First-principles data

1. DyScRu4Si2C2 (space group Amm2): DFT (PBEsol) modulus of rigidity (G) 75 GPa, E 201 GPa
2. PrCdGa (space group P-62m): DFT (r2SCAN) modulus of rigidity (G) 43 GPa, E 106 GPa
3. Ta2V3Ge (space group P6_3/mmc): DFT (r2SCAN) modulus of rigidity (G) 70 GPa, E 189 GPa
4. HgCd2ZnS4 (space group Pmn2_1): DFT (r2SCAN) modulus of rigidity (G) 20 GPa, E 54 GPa